Computed values

formula  space group  functional  formation enthalpy [eV atom⁻¹]
La2Pd9Sb3  Cmcm  r²SCAN  -0.77
Mg5ZrZn6  Cmmm  r²SCAN  -0.12
triclinic C9H8N2O6  P-1, No. 2  r²SCAN+rVV10  -0.41
tetragonal Pd12Bi3Te  P4/mmm, No. 123  r²SCAN  -0.20
triclinic C22H10Cl6  P-1, No. 2  r²SCAN+rVV10  -0.04
monoclinic Li2MgTi9O20  Pm, No. 6  r²SCAN  -3.23
orthorhombic Ba2OsO5  Pnma, No. 62  r²SCAN  -2.26
cubic Rh2Sb  Fm-3m, No. 225  r²SCAN  -0.37
monoclinic CsSnBrF2  Cm, No. 8  r²SCAN+rVV10  -2.26
tetragonal Ba2NpO2N2  I4/mmm, No. 139  r²SCAN  -2.25
CsMn5S8  P1  r²SCAN  -1.00
tetragonal Rb2BaPa2O7  I4/mmm, No. 139  r²SCAN  -3.30
orthorhombic MgTe2F10  Ibam, No. 72  r²SCAN+rVV10  -2.59
AuCu3-type NdPt3  -  r²SCAN  -0.91
WCo3Al2  P4/mmm  r²SCAN  -0.31
orthorhombic Hf6In5Sb  Cmmm, No. 65  r²SCAN  -0.25
Au6Sn2Si  P21/c  r²SCAN  0.03
CoIn2O4  Fd-3m  r²SCAN+U  -1.71
orthorhombic ScTaRh2Bi2  Pmn2_1, No. 31  r²SCAN  -0.60
monoclinic Ba2Ag2HfSe5  C2/m, No. 12  r²SCAN+rVV10  -1.47
triclinic C18H12Br2F4N2  P-1, No. 2  r²SCAN+rVV10  -0.20
rhombohedral Mg2Ti2Ir3  R-3m, No. 166  r²SCAN  -0.69
rhombohedral SrCo12B6  R-3m, No. 166  r²SCAN  -0.17
RbRu(SO4)2  C2/m  r²SCAN  -1.50
Ni4PdSe8  C2/m  r²SCAN  -0.32
tetragonal La2AuIn8  P4/mmm, No. 123  r²SCAN  -0.50
tetragonal La2RhPd3Sb4  P-4m2, No. 115  r²SCAN  -0.93
monoclinic NaTlCuI3  P2_1/m, No. 11  r²SCAN+rVV10  -0.77
monoclinic Cu3O2(SO4)  P2_1, No. 4  r²SCAN+U  -1.04
Ca2PtZn  Amm2  r²SCAN  -0.70
monoclinic K2Na2P2S6  C2/m, No. 12  r²SCAN+rVV10  -1.06
K2TlRuBr6  P-1  r²SCAN+rVV10  -1.10